First-principles data

corundum (alumina), Ga(Al)-Mg(Al) pair, charge 0, spin 1/2, about C1 symmetry, nucleus: O with 2 Al at 1.84 to 1.95 Å and 1 Mg at 2.02 Å, with the most spin
functional: DFT-HSE06
isotropic ¹⁷O hyperfine coupling a: -43.9 MHz
axial ¹⁷O hyperfine coupling b (A∥ = a + 2b): -111 MHz
quadrupole coupling eQVzz/h of ¹⁷O: -13.1 MHz
field-gradient asymmetry η: 0.08
net spin on the atom (in its Voronoi cell): 0.711 electrons
net s spin on the atom (in its PAW sphere): 0.011 electrons

monoclinic hafnium oxide (space group P2_1/c), Sc(Hf)-W(Hf) pair, charge 0, spin 1/2, about C1 symmetry, nucleus: O with 1 W at 2.13 Å and 3 Hf at 2.17 to 2.28 Å, 2.13 Å from the atom with the most spin
functional: DFT-HSE06
isotropic ¹⁷O hyperfine coupling a: -0.42 MHz
axial ¹⁷O hyperfine coupling b (A∥ = a + 2b): -5.10 MHz
quadrupole coupling eQVzz/h of ¹⁷O: -2.46 MHz
field-gradient asymmetry η: 0.14
net spin on the atom (in its Voronoi cell): 0.038 electrons
net p spin on the atom (in its PAW sphere): 0.012 electrons

monoclinic ZrO2 (space group P21/c), C on O's site next to C on O's site, charge +1, spin 1/2, on the O site with 3 Zr at a mean 2.09 Å and the O site with 3 Zr at a mean 2.09 Å, about C1 symmetry, nucleus: O with 4 Zr at 2.12 to 2.31 Å, 3.69 Å from the atom with the most spin
functional: DD-PBE0 on HSE06 geometries
isotropic ¹⁷O hyperfine coupling a: -5.98 MHz
axial ¹⁷O hyperfine coupling b (A∥ = a + 2b): -2.06 MHz
quadrupole coupling eQVzz/h of ¹⁷O: 0.68 MHz
net spin on the atom (in its Voronoi cell): 0.018 electrons